crystal, symmetry, system, functional, remark, result
HfZrO4, Pc, "Al on Hf's site next to C on O's site, polar orthorhombic phase, Hf and Zr in alternate (001) planes, charge +3, on the O site with 2 Hf at 2.04 to 2.13 Å and 1 Zr at 2.17 Å, atom: Al with 4 O at 1.80 to 1.93 Å, 1 C at 1.96 Å, 1 Hf at 2.89 Å and 1 Zr at 2.91 Å, part of the defect", r2SCAN, -, Al Bader charge q (ground state) 2.47 e
α-Al2O3, R-3c, "phosphorus replacing aluminum, q = 0", r2SCAN, -, Al Bader charge averaged over 2 atoms located 3.7 Å from the center of the defect 2.51 e
"bare, unpassivated (110) NiAl", -, "surface Al atom (bonded to 6 Ni and 2 Al, and to O of the adsorbate; 0.2 Å above the adsorbate-free surface's top heavy atom) beside intact adsorbed hexafluoroacetylacetone (enol), surface coverage 1.08 nm⁻²", r²SCAN on r²SCAN+rVV10 geometries, -, "ground-state QTAIM charge of Al 1.83 e; net Bader charge of the core-ionized aluminum atom, core-hole charge included 0.54 e"
α-cristobalite SiO2 (101) with a trimethylsiloxy grafting density of 2.4 nm⁻² and a surface OH density of 2.4 nm⁻², -, "Al atom (bonded to 3 C, and to O of the surface) of intact adsorbed AlEt3, surface coverage 0.61 nm⁻²", r²SCAN on r²SCAN+rVV10 geometries, one of several forms of this termination, "ground-state QTAIM charge of Al 2.29 e; net Bader charge of the core-ionized aluminum atom, core-hole charge included 2.36 e; ΔN_Bader of the adsorbate (core-hole state minus ground state, overestimates charge transfer) 0.16"
bixbyite In2O3, Ia-3, "nitrogen replacing oxygen next to aluminum replacing indium, charge +1, on the In site with 6 O at 2.13 to 2.23 Å, atom: Al with 1 N at 1.93 Å and 5 O at 1.94 to 2.01 Å, part of the defect", r2SCAN, -, Al Bader charge q (ground state) 2.50 e
Mo, Im-3m, "vacancy-mediated migration of aluminum, substituting for Mo, as a complex with a vacant Mo site", r2SCAN, -, net Bader charge of the Al atom in the transition state 1.07 e; Al magnetic moment at the saddle point 0.0 μ_B; saddle-point relaxation volume -7.3 Å³; nearest aluminum-molybdenum distance at the transition state 2.70 Å
W(110) (clean surface), -, "Al atom (in CH3Al; bonded to C, and to 4 W of the surface) of reacted AlMe3 (split into CH3Al (on W) and 2 × CH3 (on W)), surface coverage 0.88 nm⁻²", r²SCAN on r²SCAN+rVV10 geometries, other products may be lower, "ground-state QTAIM charge of Al 1.50 e; net Bader charge of the core-ionized aluminum atom, core-hole charge included 0.25 e; ΔN_Bader of the adsorbate (core-hole state minus ground state, overestimates charge transfer) 2.08"
Ir, Fm-3m, "substitutional aluminum, 108-atom host supercell", r2SCAN, -, "q_Bader(Al) 2.24 e; shortest aluminum-iridium distance 2.71 Å; distance of the aluminum atom from its nominal lattice position 0.00 Å; coordination number of Al 12; V_rel -0.8 Å³; hydrostatic component of the elastic dipole, Tr(P)/3 -2.0 eV"
bare RuAl(110), -, "surface Al atom (bonded to 6 Ru and 2 Al, and to F of the adsorbate; 0.1 Å above the adsorbate-free surface's top heavy atom; one of 2 alike) beside intact adsorbed WF6, coverage 1.00 per nm²", r²SCAN on r²SCAN+rVV10 geometries, "partly dissociated, with a bond stretched by over 18%; at best metastable, as a reacted form is lower", "ground-state QTAIM charge of Al 1.96 e; net Bader charge of the core-ionized aluminum atom, core-hole charge included 0.70 e"
extra Al atom in borophosphosilicate glass with 3 B and 2 P per 14 Si, -, "net charge 0, mean of the cells", r2SCAN, the glass is a bond-switching model; charge or spin leaves the guest in some cells; a saddle is unconfirmed, Bader charge of Al at the migration saddle point 1.58 e; net spin moment at the migration saddle point 1 μ_B; nearest-neighbor distance of Al at the transition state of migration 1.90 Å; E_strain of the glass (transition state of migration) 6.25 eV
ZrN, Fm-3m, Al on Zr's site, r2SCAN, -, q_Bader(Al) 2.51 e; local magnetic moment on Al 0.0 μ_B; V_rel -5.9 Å³; shortest aluminum-nitrogen distance 2.15 Å
bare Al(111), -, "surface Al atom (bonded to 6 Al, and to F of the adsorbate; 0.4 Å above the adsorbate-free surface's top heavy atom) beside reacted CF2 (split into CF (on Al) and F (on Al)), coverage 0.91 per nm²", r²SCAN on r²SCAN+rVV10 geometries, other products may be lower, "ground-state QTAIM charge of Al 1.03 e; net Bader charge of the core-ionized aluminum atom, core-hole charge included -0.20 e"
Si(100)-(2×1):Cl with Cl–Si–Si–Cl dimers, -, "Al atom (in C4H10Al; bonded to 2 C, and to Cl of the surface) of reacted AlEt3 (split into C4H10AlCl (with Cl from the slab, with no bond to the surface) and C2H5 (on Si)), surface coverage 0.85 nm⁻²", r²SCAN on r²SCAN+rVV10 geometries, other products may be lower, "ground-state QTAIM charge of Al 2.25 e; net Bader charge of the core-ionized aluminum atom, core-hole charge included 2.24 e; ΔN_Bader of the adsorbate (core-hole state minus ground state, overestimates charge transfer) 0.37"
added Al atom in a-MgSiO3, -, "net charge +3, mean of the cells", r2SCAN, a learned potential made the glass, Bader net charge qB of Al at the initial site of the migration path 2.59 e; total magnetisation at the starting point of the migration path 0 μ_B; nearest-neighbour distance of Al in the initial state of migration 1.76 Å; E_strain of the glass (initial state of migration) 7.84 eV
single Al atom on freestanding monolayer h-BN with one N vacancy, -, adsorbed from above, r²SCAN+rVV10, -, QTAIM charge of Al 1.00 e; local magnetic moment on the Al atom from Hirshfeld partitioning 0.00 μ_B; total magnetization 0 μ_B; r_min(Al–B) 2.12 Å
"bare, unpassivated (10-10) AlN", -, "surface Al atom (bonded to 3 N, and to C of the adsorbate; level with the adsorbate-free surface's top heavy atom) beside intact adsorbed AlMe2Cl, surface coverage 1.08 nm⁻²", r²SCAN on r²SCAN+rVV10 geometries, "at best metastable, as a reacted form is lower", "ground-state QTAIM charge of Al 2.40 e; net Bader charge of the core-ionized aluminum atom, core-hole charge included 2.61 e"
tantalum nitride Ta5N6, P6_3/mcm, aluminum replacing nitrogen, r2SCAN, -, q_Bader(Al) 2.19 e; local magnetic moment on Al 0.0 μ_B; V_rel 1.7 Å³; shortest aluminum-nitrogen distance 2.06 Å
MoSi2, I4/mmm, "Al on Si's site at the stacking fault on (110), with a shift of 1/4[1-11]", r2SCAN, -, "QTAIM charge of Al in the site adjacent to the fault plane 1.98 e; d_min(Al–X) at the site nearest the fault plane, X = any neighboring atom 2.573 Å; aluminum Bader net charge away from the fault (bulk-like site) 1.96 e; dNN(Al) far from the fault 2.574 Å; relaxation volume Ω_rel in the bulk-like region distant from the fault 2.2 Å³"
"InGaZnO4 (amorphous, 6.9 surface OH per nm²)", -, "Al atom (in AlClHO; bonded to O and Cl, and to 2 O of the surface) of the adsorbed product of the step O-AlCl2* + H2O → O-AlCl(OH)* + HCl (earlier: AlCl3 monomer binds at O-H and loses Cl as HCl), surface coverage 0.86 nm⁻²", r²SCAN on r²SCAN+rVV10 geometries, "one small patch, and a learned potential made the glass; the surface is metastable, as it has a lower form; the product may have lower forms", "ground-state QTAIM charge of Al 2.45 e; net Bader charge of the core-ionized aluminum atom, core-hole charge included 2.85 e; ΔN_Bader of the adsorbate (core-hole state minus ground state, overestimates charge transfer) 0.33"
molybdenum nitride MoN, Pnma, "aluminum hopping between interstitial positions, lattice constants b < c < a", r2SCAN, -, QTAIM charge of Al in the ground-state configuration 2.39 e; magnetic moment of Al in the lowest-energy state 0.0 μ_B; ΔV_rel (ground state) 14.9 Å³; nearest aluminum-nitrogen separation in the lowest-energy state 1.79 Å
"an extra Al atom in amorphous SiO2 of ordinary density, built by bond switching", -, "charge 0, mean over cells", r2SCAN, the glass is a bond-switching model, Bader net charge qB of Al at the initial site of the migration path 2.51 e; total magnetisation at the starting point of the migration path 1 μ_B; nearest-neighbour distance of Al in the initial state of migration 1.71 Å; E_strain of the glass (initial state of migration) 10.99 eV
one Al atom on free-standing graphene with a trivacancy, -, where it lands, r²SCAN+rVV10, -, QTAIM charge of Al 2.34 e; local magnetic moment on the Al atom from Hirshfeld partitioning 0.03 μ_B; total magnetization 1 μ_B; r_min(Al–C) 1.87 Å
added Al atom in a-Ta75Si25, -, "initially placed in the largest voids and relaxed, averaged over sites", r2SCAN, a learned potential made the glass, "electrons lost by Al at its resting site (Bader analysis) 1.05 e; Bader volume of Al at rest 8.8 Å³; Al magmom, relaxed site 0.0 μ_B; equilibrium distance between Al and the closest atom 2.42 Å"
Ta, Im-3m, "vacancy-mediated migration of aluminum, substituting for Ta, as a complex with a vacant Ta site", r2SCAN, -, QTAIM charge of Al in the ground-state configuration -0.15 e; magnetic moment of Al in the lowest-energy state 0.0 μ_B; ΔV_rel (ground state) -10.1 Å³; nearest aluminum-tantalum separation in the lowest-energy state 2.84 Å
Ru, P63/mmc, Al on Ru's site, r2SCAN, -, q_Bader(Al) 2.06 e; local magnetic moment on Al 0.0 μ_B; V_rel 0.6 Å³; shortest aluminum-ruthenium distance 2.66 Å
Ge, Fd-3m, "Al_Ge at the (111) extrinsic stacking fault, q = 0, including its carrier, as in heavily doped material", r²SCAN (VASP), -, QTAIM charge of Al in the site adjacent to the fault plane 1.8 e; minimum Al–Ge separation for the site nearest the fault plane 2.447 Å; off-site shift Δr(Al) at the site closest to the fault 0.01 Å; aluminum Bader net charge away from the fault (bulk-like site) 1.8 e; distance from Al to its nearest Ge neighbor in the bulk-like region far from the fault 2.453 Å; off-site shift Δr(Al) at a site remote from the fault 0.00 Å
an extra Al atom in amorphous TiO2, -, "charge +3, mean over cells' lowest sites", r2SCAN, a learned potential made the glass, QTAIM charge of Al 2.59 e; total magnetization 0 μ_B
tantalum nitride Ta4N3, I4/mmm, "aluminum interstitial, alloy with an ordered atomic arrangement", r2SCAN, -, q_Bader(Al) 0.86 e; local magnetic moment on Al 0.0 μ_B; V_rel 14.3 Å³; shortest aluminum-tantalum distance 2.35 Å